compound & symmetry & method & θD from the mean sound velocity [K] \\
\hline
SnPb2SiO8 & Cmmm & DFT (r2SCAN) & 436.9 \\
Ge3C & P-3m1 & hybrid DFT (HSE06) & 443.6 \\
In2Ga2AlP5 & Imm2 & PET-OMAD-S (machine-learned potential) & 349.5 \\
Ti2CdN & Cmcm & DFT-PBEsol & 430.2 \\
SrAlGaTe4 & I222 & SevenNet-0 (machine-learned potential) & 153.2 \\
La2AsTe & P4/mmm & DFT-PBEsol & 247.7 \\
LaNi2PO & Cmcm & DFT-PBEsol & 451.5 \\
Cs3Bi3Te2SSe3 & Cm & HISS & 160.4 \\
Na2MgSiSe4 & I-42m & DFT-PBEsol & 219.9 \\
Sc2InGa3N6 & P-3m1 & DFT-PBEsol & 607.3 \\
TiLi2 & P6/mmm & DFT-PBEsol & 393.6 \\
Si3Ge2Sn & I-4m2 & vdW-DF3-opt2 & 386.8 \\
CsKAg2Te2 & P-3m1 & DFT-PBEsol & 175.7 \\
TlGaAlP3 & P3m1 & DFT-PBEsol & 334.7 \\
MoRu2Cu & I4/mmm & DFT-PBEsol & 414.0 \\
Ca2IrH5 & I4mm & DFT-PBEsol & 405.9 \\
Zr5NbC2N4 & Amm2 & DFT-PBEsol & 484.4 \\
LaRhH6 & R-3m & DFT (r2SCAN) & 447.3 \\
Ta5Sn & Cmmm & DFT-PBEsol & 263.6 \\
Mo2Cu & I4/mmm & DFT-PBEsol & 370.1 \\
Hg4S3Se & I4/mmm & vdW-DF-C09 & 198.9 \\
AlIn5P6 & P-31m & PET-OMat-S (machine-learned potential) & 195.6 \\
NaMgLaAg & F-43m & DFT-PBEsol & 164.6 \\
CsLi2Sb & R-3m & PBEsol+D3(BJ) & 215.1 \\